DFT results

Task: estimate the r2SCAN+rVV10 result for Na on free-standing 1L h-BN with a V_B under +2% biaxial strain (tensile) (at its landing site).
Answer: q_Bader(Na) 0.89 e, Na magnetic moment (Hirshfeld) 0.01 Bohr magnetons, total spin moment of the cell 2 Bohr magnetons and shortest Na–N interatomic distance 2.33 Å